* AlSiP3 (Pnma), (001) surface, 9.1 Å film: HSE03 valence band maximum below the vacuum level 5.41 eV
* AgPd<sub>12</sub>Sn<sub>3</sub> (P4/mmm), neutral silver-on-tin antisite (site 1 of 2), 32-atom supercell, referenced to the pure elements: hybrid DFT (HSE06) (remark: doubtful: it includes the strain energy of another functional's geometry) energy of formation 2.30 eV